Computed values

PbC in R3̄m, No. 166 | LDA | density of states within about 0.2 eV of the Fermi level 0.338 states/eV per atom | mean Fermi velocity 7.718 10⁵ m/s